Computed values

compound  space group  method  result
CuAu  P6/mmm  PET-OMat-S (machine-learned potential)  frequency of the lowest Γ-point optical mode (negative values denote imaginary frequencies) -38.29 cm^-1
YCuP2  I-4m2  PBEsol+SOC  DOS within ~0.2 eV of EF 0.276 states/eV per atom